Calculated properties

We ran M11-L on B2PSb [R3m] (-1% uniaxial strain along [11-20]) and found that its calculated band gap is 0.45 eV.